DFT results

We ran RPBE on r2SCAN geometries on indium diffusion by exchange with a vacancy in TaTiN$_{2}$ (space group I4$_{1}$/amd) (alloy with ordered site occupancy, diffusing atom at a N lattice site, forming a pair with a missing N atom) (remark: the same calculation in r2SCAN missed its lab check; diffusion in real samples may be far faster) and found that its Q with thermal equilibrium vacancies (relative to N$_{2}$) is 2.86 eV.
We ran r²SCAN on aluminum diffusion by exchange with a vacancy in RuSi (space group Pm$\bar{3}$m) (Si-site species + V_Si pair, chemical-potential range cut off by elemental precipitation or spontaneous vacancies, stability against other compounds not imposed) (remark: this method missed its lab check; diffusion in real samples may be far faster) and found that its E$_{a}$ for diffusion, equilibrium c$_{v}$, Ru-rich is 2.81 eV and its E$_{a}$ for diffusion, equilibrium c$_{v}$, Si-rich is 3.08 eV.
When ruthenium diffusion by exchange with a vacancy in AlRh (space group Pm$\bar{3}$m) (Ru_Al + V_Al start, lowest-energy pair with Ru on the Rh site, rich limits from the elemental phases or spontaneous vacancy formation, competing phases ignored) is calculated with r²SCAN (remark: this method missed its lab check; an upper bound; diffusion in real samples may be far faster), the E$_{a}$ for diffusion, equilibrium c$_{v}$, Rh-rich is 2.04 eV and the E$_{a}$ for diffusion, equilibrium c$_{v}$, Al-rich is 3.82 eV.
When silver diffusion by exchange with a vacancy in VN (space group P$\bar{6}$m2) (N-site species + V_N pair, chemical-potential range cut off by elemental precipitation or spontaneous vacancies, stability against other compounds not imposed) is calculated with r²SCAN (remark: this method missed its lab check; an upper bound; diffusion in real samples may be far faster), the E$_{a}$ for diffusion, equilibrium c$_{v}$, V-rich is 3.58 eV and the E$_{a}$ for diffusion, equilibrium c$_{v}$, N-rich is 6.29 eV.
We ran r²SCAN on Sn migration by the vacancy mechanism in TaC (space group Fm-3m) (on Ta's site, paired with a vacancy of Ta, rich limits set by the pure elements or spontaneous vacancies, ignoring other compounds) (remark: this method missed its lab check; diffusion in real samples may be far faster) and found that its E$_{a}$ for diffusion, equilibrium c$_{v}$, Ta-rich is 7.70 eV and its E$_{a}$ for diffusion, equilibrium c$_{v}$, C-rich is 7.07 eV.
We ran RPBE on r2SCAN geometries on gallium diffusion by exchange with a vacancy in TiSi$_{2}$ (space group Cmcm) (substituting for Si, with an Si vacancy partner, cell setting a < c < b, rich conditions bounded by the elemental phases or by spontaneous vacancy formation, other compounds neglected) (remark: the same calculation in r2SCAN missed its lab check; diffusion in real samples may be far faster) and found that its E$_{a}$ for diffusion, equilibrium c$_{v}$, Ti-rich is 0.76 eV and its E$_{a}$ for diffusion, equilibrium c$_{v}$, Si-rich is 1.45 eV.
When osmium diffusion by exchange with a vacancy in TiC (space group Fm$\bar{3}$m) (Ti-site species + V_Ti pair, chemical-potential range cut off by elemental precipitation or spontaneous vacancies, stability against other compounds not imposed) is calculated with PBEsol on r2SCAN geometries (remark: the same calculation in r2SCAN missed its lab check; a lower path may be missing; diffusion in real samples may be far faster), the E$_{a}$ for diffusion, equilibrium c$_{v}$, Ti-rich is 10.46 eV and the E$_{a}$ for diffusion, equilibrium c$_{v}$, C-rich is 9.80 eV.
We ran optB86b-vdW on r2SCAN geometries on platinum diffusion by exchange with a vacancy in MoP (space group P$\bar{6}$m2) (P-site species + V_P pair, chemical-potential range cut off by elemental precipitation or spontaneous vacancies, stability against other compounds not imposed) (remark: the same calculation in r2SCAN missed its lab check; diffusion in real samples may be far faster) and found that its E$_{a}$ for diffusion, equilibrium c$_{v}$, Mo-rich is 3.32 eV and its E$_{a}$ for diffusion, equilibrium c$_{v}$, P-rich is 4.69 eV.
We ran optB86b-vdW on r2SCAN geometries on beryllium diffusion by exchange with a vacancy in Zr (space group P6$_{3}$/mmc) (on the Zr sublattice, in a pair with one Zr vacancy) (remark: the same calculation in r2SCAN missed its lab check on differences between solutes) and found that its Q with thermal equilibrium vacancies is 3.09 eV and its activation energy of diffusion at a fixed vacancy concentration is 0.93 eV.
When lithium diffusion by exchange with a vacancy in Al$_{2}$Pt (space group Fm$\bar{3}$m) (Al-site species + V_Al pair, chemical-potential range cut off by elemental precipitation or spontaneous vacancies, stability against other compounds not imposed) is calculated with r²SCAN (remark: this method missed its lab check; diffusion in real samples may be far faster), the E$_{a}$ for diffusion, equilibrium c$_{v}$, Pt-rich is 2.00 eV and the E$_{a}$ for diffusion, equilibrium c$_{v}$, Al-rich is 3.45 eV.
When copper diffusion by exchange with a vacancy in IrSi (space group Pnma) (Ir-site species + V_Ir pair, cell setting b < a < c, chemical-potential range cut off by elemental precipitation or spontaneous vacancies, stability against other compounds not imposed) is calculated with optB86b-vdW on r2SCAN geometries (remark: the same calculation in r2SCAN missed its lab check; an upper bound; diffusion in real samples may be far faster), the E$_{a}$ for diffusion, equilibrium c$_{v}$, Ir-rich is 4.47 eV and the E$_{a}$ for diffusion, equilibrium c$_{v}$, Si-rich is 3.18 eV.
We ran r²SCAN on Ca migration by the vacancy mechanism in W (space group Im-3m) (on W's site, paired with a vacancy of W) (remark: this method missed its lab check on differences between solutes) and found that its Q with thermal equilibrium vacancies is 5.05 eV and its activation energy of diffusion at a fixed vacancy concentration is 1.44 eV.